Calculated properties

According to DFT (r2SCAN), Ir2In2B [Immm, #71] (pressure: 3 GPa) (remark: without LO-TO splitting) has a highest optical phonon frequency at Γ of 627 cm⁻¹.
At the PBEsol+D3 level, CuCNTe [P6_3mc, #186] (remark: without LO-TO splitting) shows a highest optical phonon frequency at Γ of 2143 cm⁻¹.
At the DFT (r2SCAN) level, BiGaSO6 [P312] (remark: without LO-TO splitting) shows a highest optical phonon frequency at Γ of 755 cm⁻¹.
At the SevenNet-0 (machine-learned potential) level, K2Cd2OSe2 [C2/m, #12] ((010) biaxial strain, ε = -3%) (remark: without LO-TO splitting) shows a highest optical phonon frequency at Γ of 505 cm⁻¹.